Simulation summary

O vacancy with added NH near the interface of SiO2 on the polar faces of 4H-SiC, 0.9 Å deep in amorphous SiO2 measured from interface 1, SiO2 on the (0001) Si face of 4H-SiC by DFT-HSE06 (remark: one site in one model; shallow levels aren't counted) → stable charge across the gap of 4H-SiC 0.00 e